{"compound": "BaAg2In", "space_group": "P6_3/mmc, no. 194", "method": "r2SCAN", "remark": "metallic, and in good metals electrons carry most of the heat", "ratio of bulk modulus to shear modulus": 2.23, "longitudinal sound velocity [km/s]": 3.08, "shear-wave speed cs [km/s]": 1.63, "Debye sound velocity vD [km/s]": 1.82, "TD [K]": 177, "minimum lattice thermal conductivity κ_min [W m⁻¹ K⁻¹]": 0.37}
{"compound": "La2Y3Mg", "space_group": "P-1, no. 2", "method": "r2SCAN", "remark": "metallic, and in good metals electrons carry most of the heat", "ratio of bulk modulus to shear modulus": 2.07, "longitudinal sound velocity [km/s]": 3.38, "shear-wave speed cs [km/s]": 1.83, "Debye sound velocity vD [km/s]": 2.04, "TD [K]": 190, "minimum lattice thermal conductivity κ_min [W m⁻¹ K⁻¹]": 0.38}
{"compound": "MgTa2Pt9", "space_group": "P4/mmm, no. 123", "method": "r2SCAN", "remark": "metallic, and in good metals electrons carry most of the heat", "ratio of bulk modulus to shear modulus": 2.17, "longitudinal sound velocity [km/s]": 4.57, "shear-wave speed cs [km/s]": 2.44, "Debye sound velocity vD [km/s]": 2.73, "TD [K]": 326, "minimum lattice thermal conductivity κ_min [W m⁻¹ K⁻¹]": 0.85}
{"compound": "LaFeIrSi2", "space_group": "I-4m2, no. 119", "method": "r2SCAN", "remark": "metallic, and in good metals electrons carry most of the heat", "ratio of bulk modulus to shear modulus": 1.66, "longitudinal sound velocity [km/s]": 5.01, "shear-wave speed cs [km/s]": 2.90, "Debye sound velocity vD [km/s]": 3.21, "TD [K]": 370, "minimum lattice thermal conductivity κ_min [W m⁻¹ K⁻¹]": 0.90}
{"compound": "K2Pt", "space_group": "Fm-3m, no. 225", "method": "r2SCAN", "ratio of bulk modulus to shear modulus": 2.18, "longitudinal sound velocity [km/s]": 2.55, "shear-wave speed cs [km/s]": 1.36, "Debye sound velocity vD [km/s]": 1.52, "TD [K]": 137, "minimum lattice thermal conductivity κ_min [W m⁻¹ K⁻¹]": 0.27}
{"compound": "Sc2SbO2", "space_group": "I4/mmm, no. 139", "method": "r2SCAN", "remark": "metallic, and in good metals electrons carry most of the heat", "ratio of bulk modulus to shear modulus": 2.59, "longitudinal sound velocity [km/s]": 5.33, "shear-wave speed cs [km/s]": 2.69, "Debye sound velocity vD [km/s]": 3.02, "TD [K]": 353, "minimum lattice thermal conductivity κ_min [W m⁻¹ K⁻¹]": 0.92}
{"compound": "HfTi3O8", "space_group": "P-1", "method": "r2SCAN", "ratio of bulk modulus to shear modulus": 2.09, "longitudinal sound velocity [km/s]": 6.29, "shear-wave speed cs [km/s]": 3.40, "Debye sound velocity vD [km/s]": 3.79, "TD [K]": 520, "minimum lattice thermal conductivity κ_min [W m⁻¹ K⁻¹]": 1.5}
{"compound": "AgGeO3", "space_group": "Pmma, no. 51", "method": "r2SCAN+rVV10", "ratio of bulk modulus to shear modulus": 1.70, "longitudinal sound velocity [km/s]": 3.89, "shear-wave speed cs [km/s]": 2.23, "Debye sound velocity vD [km/s]": 2.48, "TD [K]": 316, "minimum lattice thermal conductivity κ_min [W m⁻¹ K⁻¹]": 0.85}
{"compound": "BaGaIrO6", "space_group": "P312, no. 149", "method": "r2SCAN", "ratio of bulk modulus to shear modulus": 2.73, "longitudinal sound velocity [km/s]": 4.49, "shear-wave speed cs [km/s]": 2.23, "Debye sound velocity vD [km/s]": 2.50, "TD [K]": 303, "minimum lattice thermal conductivity κ_min [W m⁻¹ K⁻¹]": 0.83}
{"compound": "InV(BF4)F2", "space_group": "P1, no. 1", "method": "r2SCAN+U+rVV10", "ratio of bulk modulus to shear modulus": 1.88, "longitudinal sound velocity [km/s]": 2.54, "shear-wave speed cs [km/s]": 1.42, "Debye sound velocity vD [km/s]": 1.58, "TD [K]": 188, "minimum lattice thermal conductivity κ_min [W m⁻¹ K⁻¹]": 0.48}
{"compound": "Nb5SiB2", "space_group": "I4/mcm, no. 140", "method": "r2SCAN", "remark": "metallic, and in good metals electrons carry most of the heat", "ratio of bulk modulus to shear modulus": 1.44, "longitudinal sound velocity [km/s]": 7.62, "shear-wave speed cs [km/s]": 4.58, "Debye sound velocity vD [km/s]": 5.06, "TD [K]": 622, "minimum lattice thermal conductivity κ_min [W m⁻¹ K⁻¹]": 1.6}
{"compound": "ZrI2", "space_group": "Pmn21", "method": "r2SCAN+rVV10", "ratio of bulk modulus to shear modulus": 1.73, "longitudinal sound velocity [km/s]": 2.83, "shear-wave speed cs [km/s]": 1.62, "Debye sound velocity vD [km/s]": 1.80, "TD [K]": 169, "minimum lattice thermal conductivity κ_min [W m⁻¹ K⁻¹]": 0.33}